With optB88-vdW, we obtain for PbHgTe2 [R-3m, No. 166] a heat of formation of -0.3 eV/atom.

Calculations on NiAuCu2In2 [P3m1, No. 156] with WC yield a heat of formation of 0.0 eV/atom.

Calculations on KHgAs [P63/mmc, No. 194] with MACE-MPA-0 (machine-learned potential) yield a heat of formation of -0.4 eV/atom.

With PET-MAD-S 1.6 (machine-learned potential), we obtain for WTiC2 [Pmm2, No. 25] a heat of formation of -0.4 eV/atom.

With PET-OMAD-S (machine-learned potential), we obtain for Sc2GaN3 [Cm, No. 8] a heat of formation of -1.4 eV/atom.

Calculations on In3Li5O4 [C2/m] with SevenNet-0 (machine-learned potential) yield a heat of formation of -1.1 eV/atom.

With DFT-PBEsol, we obtain for GeH [P42/mmc] a heat of formation of 0.5 eV/atom.

Calculations on MoNiCu [P3m1] with DFT-PBE yield a heat of formation of 0.2 eV/atom.